DFT results

r2SCAN gives LiNbIrGa [F-43m] an effective mass of electrons of 0.30 m_e. r2SCAN+D3(BJ) predicts that C6H5NSe3 [P21/m] (at 1 GPa) has an effective mass of electrons of 1.35 m_e. LDA predicts that Rb2GeBr4 [#139] has an effective mass of electrons of 0.17 m_e. PBEsol predicts that the strontium gold oxide SrAuO2 [#12] (under uniaxial strain of -1.5% in the [010] direction, other dimensions fixed) has an effective mass of electrons of 0.47 m_e. r2SCAN+rVV10 predicts that C3H5N3O8 [#36] (remark: doubtful) has an effective mass of electrons of 6.50 m_e. r2SCAN+D3(BJ) predicts that CO2-III has an effective mass of electrons of 0.71 m_e. PBEsol predicts that the zinc beryllium cadmium selenide Zn2BeCd3Se6 [#156] has an effective mass of electrons of 0.08 m_e. LAK gives the strontium aluminum oxide Sr3Al2O6 [#139] an effective mass of electrons of 0.64 m_e. LDA gives the rubidium silver gold hydride Rb2AgAuH6 [#139] an effective mass of electrons of 0.35 m_e. HLE16 gives C4H6AuF6N2P [#205] (remark: doubtful) an effective mass of electrons of 3.06 m_e. mBEEF predicts that CsHSb2MoO9 [#14] has an effective mass of electrons of 3.54 m_e. HLE16 gives the strontium indium oxide Sr3In2O6 [#139] ((001) biaxial strain, ε = +0.75%) an effective mass of electrons of 0.39 m_e. rev-vdW-DF2 predicts that the tin platinum sulfide SnPt3S8 [#12] ((100) biaxial strain, ε = -2.4%) has an effective mass of electrons of 0.41 m_e. LDA predicts that ordered MgS0.25Se0.75 [#25] has an effective mass of electrons of 0.18 m_e. LDA gives half-Heusler TiPtGe [F-43m] (+1.2% shear strain between [001] and [110]) (remark: doubtful) an effective mass of electrons of 0.53 m_e. GLLB-SC predicts that the sodium silver aluminum fluoride NaAg2AlF6 [#225] (under 3 GPa pressure) has an effective mass of electrons of 0.55 m_e. EV93 predicts that AuBSe2 [#122] has an effective mass of electrons of 0.11 m_e. BLYP gives MgAlInHfO6 [#146] an effective mass of electrons of 0.42 m_e. LDA predicts that C6H4ClNO2 [#2] (under 1.5 GPa pressure) has an effective mass of electrons of 1.36 m_e. GLLB-SC predicts that Cd4GeSiO8 [#10] (ε_biax = +2.4% in the (010) plane, all other strains zero) has an effective mass of electrons of 0.22 m_e. PBEsol predicts that K4Pt2Te3Se [#8] (ε_biax = +1.6% in the (100) plane, all other strains zero) (remark: doubtful) has an effective mass of electrons of 0.39 m_e. PBEsol predicts that Pb2ZnSSe2 [Cmc21] has an effective mass of electrons of 0.20 m_e. PBEsol gives Ba3Sc2Cu2O5S2 [#139] (ε_biax = +1% in the (110) plane, all other strains zero) an effective mass of electrons of 0.46 m_e. HISS gives the calcium tin sulfide CaSn2S3 [#164] an effective mass of electrons of 0.25 m_e.